Crystal  Case  Method  Remark  ¹⁷O quadrupole coupling constant (C_Q) [MHz]
amorphous InGaZnO4 of low density (4.75 g/cm³)  O atom (bonded to 2 In and 1 Ga at 1.83 to 2.13 Å), defect-free, quenched sample 8  r2SCAN with semicore states  such values missed their lab check; a learned potential made the glass  4.34